Calculated properties

According to DFT (r2SCAN), an unsupported nanowire of diameter 2.05 nm with its axis along [0001], made of hexagonal MoP (molybdenum monophosphide) in P-6m2 (periodic Mo37P36 cell of 73 atoms, current parallel to the wire, at 300 K) (remark: not checked against measurements; magnetic here, unlike the bulk, perhaps spuriously; functionals differ widely on its moments; its moments gain little, and may vanish with more k-points) has a ballistic conductance Gb of 18.1 G₀, an area-specific ballistic conductance G_bal/A of 0.424 ×10¹⁵ S/m², a ballistic G/A as a fraction of the bulk value of 0.578, a ratio of electrical conductivity to that of the bulk for a common constant relaxation time of 0.280 and a relative contribution of the majority spin channel to the total ballistic conductance of 51 %.
At the PBEsol on rescaled r2SCAN geometries level, an unsupported nanowire of diameter 0.95 nm with its axis along [110], made of cubic Al2Sc in Fd-3m (periodic Al14Sc7 cell of 21 atoms, current parallel to the wire, at 300 K) (remark: not checked against measurements; the density wasn't fully converged) shows a G_ball (ΔEF = -0.2 eV) of 3.30 G₀, a G_ball (ΔEF = -0.1 eV) of 3.14 G₀, a G_ball (ΔEF = +0.1 eV) of 2.91 G₀ and a G_ball (ΔEF = +0.2 eV) of 2.52 G₀.
According to PBEsol + non-self-consistent spin-orbit coupling on rescaled r2SCAN geometries, an unsupported nanowire of diameter 0.63 nm with its axis along [111], made of cubic Nb3Al (triniobium aluminide) in Pm-3n (periodic Al4Nb12 cell of 16 atoms, current parallel to the wire, at 300 K) (remark: not checked against measurements; partly reconstructed from the ideal cut; functionals differ widely on its moments; its moments gain little, and may vanish with more k-points) has a G_ball (ΔEF = -0.2 eV) of 1.63 G₀, a G_ball (ΔEF = -0.1 eV) of 1.07 G₀, a G_ball (ΔEF = +0.1 eV) of 1.22 G₀ and a G_ball (ΔEF = +0.2 eV) of 1.64 G₀.
According to PBEsol + non-self-consistent spin-orbit coupling on rescaled r2SCAN geometries, an unsupported nanowire of diameter 0.64 nm with its axis along [001], made of tetragonal Ta2Si (ditantalum silicide) in I4/mcm (periodic Ta6Si4 cell of 10 atoms, current parallel to the wire, at 300 K) (remark: not checked against measurements; functionals differ widely on its moments; very sensitive to the Fermi level; run without spin, though it may be magnetic) has a G_ball (ΔEF = -0.2 eV) of 0.896 G₀, a G_ball (ΔEF = -0.1 eV) of 1.85 G₀, a G_ball (ΔEF = +0.1 eV) of 1.01 G₀ and a G_ball (ΔEF = +0.2 eV) of 1.15 G₀.